formula, space group, case, theory, density of states within about 0.4 eV of the Fermi level [states/eV per atom]
CaMg11Pd, P-1, "neutral Pd-on-Mg antisite (next to 2 Ca, 9 Mg and 1 Pd), 26-atom cell", hybrid DFT (HSE06), 0.413